Computed values

At the LDA against the same structure level, NaInF₄ (I4₁/amd) (compare: structure) shows an energy in LDA above the lower structure in its try's report of -17 meV per atom.
According to r2SCAN+U, Ni₂FeSbO₆ (R3) has a density of 6.19 g/cm³.